SiH4* → SiH3* + H* on Mo(110) precovered with 3.6 Br/nm², 1.12 nm² cell; RPBE//rev-vdW-DF2; E_TS relative to the gas-phase reactant: -1.38 eV
gaseous AuBr, name: gold monobromide; r²SCAN-D4//ωB97X-D3(BJ) (remark: not checked against measurements); vertical EA: 2.16 eV; EA (adiabatic): 2.27 eV; anion VDE: 2.49 eV
Ru (P63/mmc), exchange of a solute Pd atom with a neighboring Ru vacancy, 2.64 Å jump with fractional vector 0.33, 0.67, 0.5; r2SCAN meta-GGA (remark: not checked against measurements); energy barrier E_b: 1.92 eV
SiMe3(NEt2) adsorbed on amorphous SiO2 with 4.1 OH per nm², coverage 0.69 per nm², intact; HSE06-D3//r²SCAN+rVV10 (remark: the same calculation in r2SCAN+rVV10 missed its lab check; one small patch, and a learned potential made the glass; the surface is metastable, as it has a lower form; at best metastable, as a reacted form is lower in r2SCAN+rVV10); E_ads (negative for stable adsorption): -1.12 eV
gas-phase DEA channel MoCl2(CO)3 + e⁻ → MoCl2(CO)2⁻ + CO; B2GP-PLYP-D3(BJ)//ωB97X-D3(BJ) (remark: not checked against measurements; a ground state's spin is unsure); thermodynamic energy threshold E_thr at 0 K: -1.94 eV
the aqueous conversion of [Zn(C2O4)(H2O)4] (octahedral, singlet, ligand bound by 2 carboxyl O) to [Zn(C2O4)(H2O)3] (trigonal bipyramidal, singlet, ligand bound by 2 carboxyl O), balanced by liquid water; ligand, in any protonation state: oxalate; ωB97M-V/SMD//B3LYP-D4 with no outer waters (remark: not checked against measurements); standard free energy change ΔG° at 25 °C: 1.7 kJ/mol
SiH3OCH(CH2N(CH3)2)(CH3)* → SiH2OCH(CH2N(CH3)2)(CH3)* + H* on the Si-terminated NiSi2(111) surface; rev-vdW-DF2 (remark: it probably has a faster way to split); TS Si···H distance (bond cleavage): 1.72 Å; ν_imag of the transition state (magnitude, slab frozen): 365 1/cm; Bader charge on the adsorbate in the transition state (net): -0.23 e; ZPVE correction to the forward barrier height: -0.07 eV
neutral aqueous hydrolysis of Si(GeH3)F2–GeH3 (a cluster mimicking SiGe) at the Si–Ge bond, 3 further explicit waters, in pure water, associative path; ωB97M-V/SMD//B3LYP-D4 (remark: this method missed its lab check; ωB97M-V's barriers for Ge and SiGe are far above those from measured etch rates); largest free energy barrier at 25 °C measured from the reactants or any preceding minimum: 62.0 kJ/mol; log10 of the per-bond transition state theory rate in s⁻¹ at 25 °C in pure H2O: 1.9
substitutional gallium (Ga_In) with additional hydrogen near the a-HfO2/a-In2O3 heterointerface, 3.1 Å into the amorphous In2O3 from interface 1; HSE06 hybrid DFT (remark: one site in one model; this method missed its lab check); isotropic O-17 hyperfine coupling constant of the atom with the largest spin density, charge state +2: -37.0 MHz
gas-phase ion-pair formation e⁻ + SnCl(NMe2)2 → Sn(NMe2)2⁺ + Cl⁻ + e⁻; r²SCAN-D4//ωB97X-D3(BJ) (remark: not checked against measurements); thermodynamic energy threshold E_thr at 0 K: 5.87 eV
V_O in a-In-Ga-Zn-O (In:Ga:Zn = 3:2:1), 174-atom sample no. 6, Fermi level at the conduction band minimum, against ½O2; HISS (remark: a learned potential made the glass; not checked against measurements; the highest saddle's energy is only estimated); sum of the lowest formation energy and the long-range migration barrier, charge +2: 4.41 eV
clean (-111)-oriented slab of monoclinic HfO2, ligand transfer O* + PCl3 → O-PCl2* + Cl*, which hands Cl to a top Hf atom (originally bonded to 6 O), 1.31 nm² cell; r²SCAN+rVV10; Bader charge of the reacting Hf at the TS: 2.71 e; Bader charge of the reacting O at the TS: -1.47 e; Bader charge of the reacting P at the TS: 1.65 e; Bader charge of the reacting Cl at the TS: -0.60 e